Simulation summary

LDA run on cubic ZrAuAl [F-43m, cubic] finished: elastic stiffness c44 = 68.81 GPa, Voigt-Reuss-Hill Poisson ratio ν_VRH = 0.307, longitudinal wave speed c_L in a polycrystal = 4.985 km s⁻¹, transverse elastic wave velocity in the polycrystal = 2.633 km s⁻¹, Debye temperature from elastic constants = 323.3 K
GAM run on cubic IrPdCuAl [F-43m, cubic] finished: elastic stiffness c44 = 132.6 GPa, Voigt-Reuss-Hill Poisson ratio ν_VRH = 0.279, longitudinal wave speed c_L in a polycrystal = 5.014 km s⁻¹, transverse elastic wave velocity in the polycrystal = 2.776 km s⁻¹, Debye temperature from elastic constants = 383.8 K
PET-OMat-S (machine-learned potential) run on rhombohedral FePtF6 [R-3, rhombohedral] finished: elastic stiffness c44 = 36.60 GPa, Voigt-Reuss-Hill Poisson ratio ν_VRH = 0.225, longitudinal wave speed c_L in a polycrystal = 3.279 km s⁻¹, transverse elastic wave velocity in the polycrystal = 1.952 km s⁻¹, Debye temperature from elastic constants = 269.5 K
PET-OMat-S (machine-learned potential) run on hexagonal WCuSe2 [P63mc, hexagonal] finished: elastic stiffness c44 = 36.55 GPa, Voigt-Reuss-Hill Poisson ratio ν_VRH = 0.340, longitudinal wave speed c_L in a polycrystal = 3.940 km s⁻¹, transverse elastic wave velocity in the polycrystal = 1.940 km s⁻¹, Debye temperature from elastic constants = 246.4 K
PET-MAD-S 1.6 (machine-learned potential) run on tetragonal Ag2Ir5 [I4/mmm, tetragonal] finished: elastic stiffness c44 = 97.42 GPa, Voigt-Reuss-Hill Poisson ratio ν_VRH = 0.270, longitudinal wave speed c_L in a polycrystal = 4.244 km s⁻¹, transverse elastic wave velocity in the polycrystal = 2.382 km s⁻¹, Debye temperature from elastic constants = 319.4 K
HSE06 run on cubic MgTiRuIr [F-43m, cubic] finished: elastic stiffness c44 = 92.79 GPa, Voigt-Reuss-Hill Poisson ratio ν_VRH = 0.295, longitudinal wave speed c_L in a polycrystal = 5.642 km s⁻¹, transverse elastic wave velocity in the polycrystal = 3.042 km s⁻¹, Debye temperature from elastic constants = 415.8 K
SevenNet-l3i5 (machine-learned potential) run on tetragonal CrPt4 [I4/m, tetragonal] (remark: not the ground state) finished: elastic stiffness c44 = 84.14 GPa, Voigt-Reuss-Hill Poisson ratio ν_VRH = 0.365, longitudinal wave speed c_L in a polycrystal = 3.983 km s⁻¹, transverse elastic wave velocity in the polycrystal = 1.835 km s⁻¹, Debye temperature from elastic constants = 249.0 K
PET-MAD-S 1.6+D3(BJ) (machine-learned potential) run on AgInCl4 [I-4] finished: elastic stiffness c44 = 5.10 GPa, Voigt-Reuss-Hill Poisson ratio ν_VRH = 0.372, longitudinal wave speed c_L in a polycrystal = 2.174 km s⁻¹, transverse elastic wave velocity in the polycrystal = 0.981 km s⁻¹, Debye temperature from elastic constants = 107.7 K